First-principles data

Q: What does DFT-HSE06 give for ordered Mg0.2Hg0.8Te [I-4m2, no. 119]?
A: The calculated smallest valence-to-conduction band separation at the same k-point is 0.49 eV, the calculated energy gap including spin-orbit interaction is 0.20 eV and the calculated min. direct gap (incl. SOC) is 0.20 eV.

Q: What does DFT-r2SCAN give for Ca5ZnIn4 [P4/mmm]?
A: The reflectivity at 450 nm is 58 %, the reflectivity at 550 nm is 57 %, the reflectivity at 633 nm is 62 % and the reflectivity at 650 nm is 63 %.

Task: estimate the r2SCAN+rVV10 shifted to the HSE06 gap result for C3H10N10O2 [P-1, no. 2].
Answer: photon energy at which the direct absorption coefficient reaches 1 μm⁻¹ 4.41 eV, calculated E_onset − Eg 0.03 eV, photon energy at which the direct absorption coefficient reaches 10 μm⁻¹ 4.45 eV, direct-transition absorption coefficient α(589 nm) 0.00 per μm and photovoltaic efficiency limit of a 0.5 μm film from direct optical transitions 0.0 %

Q: What does DFT-r2SCAN give for Ti6BiN [R-3m, no. 166]?
A: The abs. cross section per particle volume (small sphere in water, 400–700 nm) is 15 μm²/μm³ and the abs. cross section per particle volume (small sphere in water, 700–1350 nm) is 4.1 μm²/μm³.

Task: estimate the DFT-r2SCAN result for Mg8Pt2Zn [Immm].
Answer: V/N 18.6 Å³/atom

Task: estimate the r2SCAN+U result for NiFeCrO4 [P21].
Answer: c-axis electron effective mass 4.3 m_e and effective electron mass in the b direction 6.2 m_e

Q: What does DFT-r2SCAN give for BaCu2Sn [P63/mmc]?
A: The interband ε2 at 3 eV is 6.6 and the interband ε2 at 5 eV is 4.2.

Task: estimate the r2SCAN+rVV10 result for K6O2S [C2/m, no. 12].
Answer: me* at 2° from a 0.44 m_e, effective electron mass in the b direction 0.46 m_e and me* (2° from c*) 0.49 m_e